{"compound": "amorphous Si₃N₄ surface with 4.3 F atoms and 4.3 NH groups per nm²", "system": "reaction RuO4 → RuO3* + O* (with further changes of bonds, opening one of the surface's Si-N bonds), 1.16 nm² surface unit cell", "method": "rev-vdW-DF2//r²SCAN+rVV10", "remark": "r2SCAN+rVV10 missed its lab check on barriers; a higher saddle may lie on the way; an unconfirmed saddle; its edge-sharing tetrahedra may be unusually reactive; one patch of a glass that a learned potential made; the slab has a lower form", "E_a from the adsorbed state [eV]": 0.94, "transition-state energy relative to the separated reactants [eV]": 0.47}
{"compound": "Pt(001)/P4mm-PbTiO₃(001)/Pt(001) junction in short circuit", "system": "17 cation planes thick, ending in PbO, fcc Pt strained to fit the film, abrupt single-domain model, with La in place of all the outermost cations at its top interface, polarized toward the top interface, at the interface that the polarization points away from", "method": "r²SCAN+rVV10", "remark": "not checked against measurements", "out-of-plane separation Δz between the film's outermost cations and the electrode's terminating plane [angstrom]": 2.56, "rumpling of the electrode's first atomic plane [angstrom]": 0.33, "areal Bader charge density of the nearer half of the electrode [e/nm²]": 0.52, "average Bader charge of the film's outermost O atoms [e]": -1.11, "maximum O–cation rumpling at the film's termination (positive for O outward) [angstrom]": 0.34}
{"compound": "free pair of neutral lutetium and bismuth atoms", "system": "lowest-lying state found, central collision (b = 0), energy in the centre-of-mass frame", "method": "scalar-relativistic PBE0", "remark": "not checked against measurements; lacks spin-orbit coupling, which matters here", "classical turning point at 1 eV [angstrom]": 2.150, "classical turning point at 3 eV [angstrom]": 2.048, "classical turning point at 10 eV [angstrom]": 1.844, "classical turning point at 30 eV [angstrom]": 1.592, "classical turning point at 100 eV [angstrom]": 1.292}
{"compound": "wurtzite indium nitride", "space_group": "P6₃mc, no. 186", "system": "P in an interstitial position (Pᵢ)", "method": "r2SCAN", "remark": "the guest may have taken a host atom's site", "Bader charge of the P atom in charge state +5 [e]": 3.36}
{"compound": "polar orthorhombic (Pca21) ZrO2 with Al on 12.5% of the cation sites, Si on 6.25% of the cation sites and compensating vacancies on 3.12% of the O sites", "system": "stress-free, one quasi-random Zr26Al4Si2O62 cell", "method": "PBEsol", "remark": "the polar phase is strongly distorted; linear only in small fields", "tr(ε^S)/3 (static, relative)": 29.0, "static dielectric tensor component ε_11 at fixed strain, with 1 along the long axis a": 21.8, "ε_b at fixed strain (static)": 29.3, "ε_cc(0) at fixed strain, c being the polar axis": 35.8}
{"compound": "substrate-free Hf₀.₅Zr₀.₅O₂ film 3 cation layers thick, cut parallel to the (110) plane of the monoclinic P21/c crystal", "system": "plane-by-plane Hf/Zr ordering, uncovered surfaces", "method": "one-shot HSE06 on r²SCAN+rVV10 orbitals and geometries", "remark": "not checked against measurements; it may have no barrier to the lower form; only metastable", "surface energy γ (mean of both faces) [J m-2]": 1.79, "total energy relative to the bulk m-phase (P21/c) [meV per cation]": 1424.7}
{"compound": "substitutional Ti on Si sites at the (101) twin boundary of C54-TiSi₂", "system": "most stable site, one antisite atom per 0.80 nm², with a the shortest axis and c the longest", "method": "r2SCAN", "shortest Ti-Si bond length at the antisite atom [angstrom]": 2.52, "distance from the Ti antisite atom to the nearest other Ti atom [angstrom]": 2.67, "Ti antisite Bader charge [e]": 0.96, "local magnetic moment (Hirshfeld) on the Ti antisite atom [Bohr magnetons]": 0.00, "site volume of the Ti antisite atom by Voronoi analysis [Å³]": 14.5}
{"compound": "the gas-phase dissociative ionization e⁻ + P(NMe2)3 → P(NMe2)2 + NMe2⁺ + 2 e⁻", "method": "PBE0-D3(BJ)//ωB97X-D3(BJ)", "remark": "not checked against measurements; a ground state's spin is unsure; the ion is taken intact, though it has a lower isomer", "thermochemical threshold E_th(0 K) [eV]": 11.46}
{"compound": "antiparallel bilayer of CdI2-type CaCl2 on InSe in AbbA AcB stacking", "system": "stacking written from the bottom layer up, anion sites capitalized, lattice mismatch fully accommodated by strain", "method": "rev-vdW-DF2", "remark": "not checked against measurements; sensitive to the choice of valence shells", "relative energy ΔE referenced to AbbA BaC stacking [meV per unit cell]": 68.61, "perpendicular distance between facing atomic planes of neighbouring layers [angstrom]": 3.772}
{"compound": "amorphous Ta2O5 with 4.7 OH per nm²", "system": "reaction O-H* + Hf(MeCp)2Me(OMe) → O-Hf(MeCp)2Me* + MeOH (Hf(MeCp)2Me(OMe) = methoxo(methyl)bis(methylcyclopentadienyl)hafnium), 1.27 nm² cell", "method": "r²SCAN+rVV10", "remark": "one patch of a glass that a learned potential made; the slab has a lower form", "Bader charge on the reacting H atom in the transition state [e]": 0.66, "Bader charge on the reacting Hf atom in the transition state [e]": 2.25}
{"compound": "gaseous SiI(OMe)⁺", "system": "doublet, cation of: iodo(methoxo)silicon", "method": "ωB97X-D3(BJ)", "net Hirshfeld charge on the Si atom [e]": 0.63, "net Hirshfeld charge on the I atom [e]": 0.27, "Hirshfeld fragment charge of CH3O [e]": 0.10, "Hirshfeld N_α − N_β for the Si atom": 0.60, "Hirshfeld N_α − N_β for the I atom": 0.28, "OCH3 group spin population (Hirshfeld)": 0.12}
{"compound": "Σ21 (4-21)[11-2] symmetric tilt grain boundary in L12 Al3Sc", "method": "r2SCAN", "remark": "not checked against measurements", "ideal work of separation [J m-2]": 2.17}
{"compound": "amorphous Ga-Zn-O with Ga:Zn = 1:2", "system": "O atom (bonded to 3 Ga; 3.67 Å from the defect) at interstitial H (charge -1; as a hydroxyl; nearest metals Ga at 2.3 Å, Ga at 2.5 Å, Ga at 2.6 Å, Zn at 3.1 Å and Zn at 3.1 Å)", "method": "r2SCAN", "remark": "not checked against measurements; a learned potential made the glass; metals trap two of the electrons, and in HSE06 such forms are almost never as stable as charge +1; without the cell's charged background, about 0.2 eV higher per unit of positive charge; with the core hole its sign may differ", "initial-state oxygen 1s core-electron binding energy minus its mean value in the film without defects [eV]": -0.06, "ΔE_B(O 1s, initial state) with respect to the same site in the defect-free cell [eV]": -0.03}
{"compound": "a single Ru adatom at an A step (with a square microfacet) of Co(0001)", "method": "transition-state theory on r²SCAN+rVV10 with RPBE's prefactor", "remark": "this method missed its lab check on barriers; the prefactor is assumed, and may be tenfold off", "frequency per pathway of exchange descent at the step edge at 25 °C [s⁻¹]": 1.6e+09, "frequency per pathway of exchange descent at the step edge at 100 °C [s⁻¹]": 6.5e+09, "frequency per pathway of exchange descent at the step edge at 250 °C [s⁻¹]": 3.3e+10, "frequency per pathway of exchange descent at the step edge at 400 °C [s⁻¹]": 8.3e+10}
{"compound": "hydroxylated monoclinic HfO₂(1̄11) surface (2.3 terminal OH/nm², 2.3 bridging OH/nm²)", "system": "surface O atom (bonded to Hf, and to Hf of the adsorbate; accepting an H bond from O; 0.1 Å above the adsorbate-free surface's top heavy atom) beside the adsorbed product of the step O-Hf(MeCp)2(OMe)* + H2O → O-Hf(MeCp)2(OH)* + MeOH (earlier: Hf(MeCp)2Me(OMe) binds at O-H and loses Me as CH4), areal coverage of 0.76 per square nanometer", "method": "PBEsol ΔSCF on r²SCAN+rVV10 geometries", "remark": "its lab check passed, but had no case like this; the product may have lower forms", "binding energy E_b of the oxygen 1s level with respect to the vacuum level of the surface without adsorbates (calibrated to one measured line) [eV]": 534.87, "O 1s core-level shift with respect to the substrate line [eV]": -0.48}
{"compound": "P63mc 4H-SiC with 2.78% Te occupancy of the C sublattice (1.3×10²¹ cm⁻³)", "system": "periodic array of neutral dopants, site beside 4 Si (hexagonal), at the undoped r2SCAN lattice, site symmetry m, no spin-orbit coupling", "method": "TASK on r²SCAN geometries", "remark": "not checked against measurements; another form is close in energy, and other methods may prefer it; one dopant per cell can't show mixed charge states", "ratio of free-carrier concentration in the host bands to dopant concentration": 0.00}
{"compound": "amorphous In-Ga-Zn oxide (In:Ga:Zn = 2:2:1)", "system": "O atom (bonded to 2 In and 1 Ga; 3.74 Å from the defect) at interstitial H (charge -1; as H on metal; nearest metals In at 1.9 Å, In at 1.9 Å, Zn at 3.0 Å, Ga at 3.3 Å and In at 3.4 Å)", "method": "HSE06 on r²SCAN geometries", "remark": "such values missed their lab check; a learned potential made the glass; usually not the lowest form at this charge", "nuclear quadrupole coupling constant C_Q of ¹⁷O [MHz]": 4.16}
{"compound": "dissociation of adsorbed cyclo[C(CH₂CH₃)CH₂CH₂CH₂CH₂CH] into cyclo[C(CH₂CH₃)CH₂CH₂CH₂CHCH]* and H* on Mo(111)", "method": "harmonic transition-state theory on RPBE//rev-vdW-DF2", "remark": "the reactant is unbound in this method, so this means little", "log10 of the forward rate constant in s⁻¹ at 200 °C": 11.7, "log10 of the forward rate constant in s⁻¹ at 300 °C": 11.9, "log10 of the forward rate constant in s⁻¹ at 400 °C": 12.1}
{"compound": "tetragonal (P42/nmc) ZrO2 with Fe on 18.8% of the cation sites and compensating vacancies on 4.69% of the O sites", "system": "stress-free, one quasi-random Zr26Fe6O61 cell", "method": "r²SCAN+rVV10", "remark": "the tetragonal cell is distorted, and is tetragonal only on average", "average Born effective charge of Fe [e]": 3.56, "average Born effective charge of Zr [e]": 5.40, "average Born effective charge of O [e]": -2.65}
{"compound": "layered hexagonal (held flat) AlN with Cr on 8.33% of the cation sites", "system": "stress-free, one quasi-random Al44Cr4N48 cell", "method": "r²SCAN+rVV10", "remark": "not checked against measurements", "total energy difference with respect to the wurtzite phase [meV per formula unit]": 146.9}
{"compound": "single Al interstitial in H-free a-SiOC containing 9% C", "system": "defect charge +2, E_F at mid-gap, mean over cells (lowest-energy site in each)", "method": "PBEsol on r²SCAN geometries", "remark": "not checked against measurements; the glass is a bond-switching model; the glass settled further in some cells", "dissolution energy relative to bulk Al [eV]": 2.17, "formation energy with μ_Al set to the energy of an isolated Al atom [eV]": -1.64}
{"compound": "Ca₂LiSi₃", "space_group": "Pnnm, no. 58", "system": "r2SCAN-optimized geometry with lattice parameters c < a < b", "method": "PBEsol + Boltzmann transport with a constant mean free path", "remark": "the same calculation in r2SCAN missed its lab check; so anisotropic that a polycrystal's value can lie far from the mean; numerically unsure, as it hardly conducts in one direction", "weak-field ordinary Hall coefficient at 295 K with the magnetic field along the a axis [×10⁻¹⁰ m³/C]": 0.444, "ordinary low-field Hall coefficient R_H for B ∥ b at 295 K (negative for electrons) [×10⁻¹⁰ m³/C]": 12.7, "low-field ordinary Hall coefficient R_H at 295 K for B ∥ c [×10⁻¹⁰ m³/C]": 12.5, "orientation-averaged normal Hall coefficient at 295 K (low field, negative for n-type conduction) [×10⁻¹⁰ m³/C]": 8.56}
{"compound": "adsorbate-free Si(001)-(2 × 1)", "system": "reaction NH3(g) → NH2* + H* (dissociative adsorption) at facing atoms of two dimer rows (bare Si and bare Si), 2.36 nm² surface cell", "method": "r²SCAN+rVV10", "zero-point correction to the barrier height measured from the adsorbed reactants [eV]": -0.20, "ZPE(TS) − ZPE(separated reactants) [eV]": -0.06, "zero-point energy correction to the adsorption energy before reaction [eV]": 0.15}
{"compound": "surface reaction TiF₄* + AlI₃* → AlFI₃* + TiF₃* on the Al-terminated γ-TiAl(110) surface", "method": "harmonic transition-state theory on RPBE//rev-vdW-DF2", "remark": "may include the slab's own magnetism; a reactant or product has no intact minimum", "log10 of the backward rate constant in site⁻¹ s⁻¹ at 300 °C and unit coverages": -1.0}
{"compound": "dissociation of adsorbed Al(CH₃CH(CH₂)CH₃)F into adsorbed AlF and CH₃CH(CH₂)CH₃ on Al-terminated Al₃Ti(110)", "method": "harmonic transition-state theory on RPBE//rev-vdW-DF2", "log10 of the forward rate constant in s⁻¹ at 200 °C": 7.4, "log10 of the forward rate constant in s⁻¹ at 300 °C": 8.3, "log10 of the forward rate constant in s⁻¹ at 400 °C": 9.0, "log10 of the backward rate constant in site⁻¹ s⁻¹ at 300 °C and unit coverages": 12.0}
{"compound": "an isolated pair of neutral He and Na atoms", "system": "lowest electronic state found, classical scattering by the repulsive part of the potential, by centre-of-mass energy", "method": "scalar-relativistic CCSD(T)", "remark": "not checked against measurements", "momentum-transfer cross section at 100 eV [Å²]": 0.977, "momentum-transfer cross section at 300 eV [Å²]": 0.356, "momentum-transfer cross section at 1000 eV [Å²]": 0.111, "momentum-transfer cross section at 3000 eV [Å²]": 0.0312}
{"compound": "clean Ru(0001)", "system": "(cyclopentadienyl)tris(dimethylamido)hafnium adsorbed on a full inhibitor layer of benzaldehyde (bound by benzaldehyde → C7H5O* + ½ H2; 2.5 per nm²), 1.57 nm² surface unit cell", "method": "optB88-vdW//r²SCAN+rVV10", "remark": "not checked against measurements", "molecular E_ads, negative for exothermic adsorption [eV]": -1.18}
{"compound": "free pair of neutral manganese and zinc atoms", "system": "lowest electronic state found, unrestricted calculation", "method": "scalar-relativistic MP2", "remark": "less sure, as one determinant describes the pair poorly; unlike r2SCAN's", "net number of unpaired spins at a separation of 1.2 Å": 3}
{"compound": "coherent, periodic (110) multilayer of perovskite-phase SrTiO₃ and BaZrO₃", "system": "1 and 1 cation planes in turn, stress-free, space group Fmm2", "method": "PBEsol", "remark": "not checked against measurements", "calculated bandgap [eV]": 2.46}
{"compound": "quartz (silica)", "space_group": "P3₂21, no. 154", "system": "F-F pair (F_O–F_O), charge -1, spin 1/2, about C1 symmetry, nucleus: Si with 1 F at 1.65 Å, 2 O at 1.70 Å and 1 Si at 2.35 Å, part of the defect and with the most spin", "method": "DD-PBE0 on HSE06 geometries", "remark": "this charge is never the stable one", "N↑ − N↓ in the atom's Voronoi cell [electrons]": 0.444}
{"compound": "O vacancy with 2 N in place of 2 O beside it near the interface of amorphous Al₂O₃ on amorphous InGaZnO₄", "system": "at a depth of 0.2 Å in amorphous InGaZnO₄ from interface 1", "method": "r2SCAN", "remark": "one site in one model; shallow levels aren't counted; includes a wider rearrangement of the stack", "most stable charge state over the full E_F range of the a-InGaZnO₄ bandgap [e]": 4}
{"compound": "the second intermediate in the aqueous cleavage of the Si-N bond of Si(NHSiH3)(NH2)2-NH2 (a cluster model of silicon nitride) by water (helped by H3PO4)", "system": "3 further explicit waters, etchant at 1 mol/L, associative path; at this point: adduct", "method": "ωB97M-V/SMD//B3LYP-D4", "WBI(Si–N_leaving)": 0.46, "IAO partial charge of the central Si [e]": 1.74, "q_IAO(leaving N) [e]": -0.77, "Wiberg bond index of the newly formed Si–O bond": 0.70}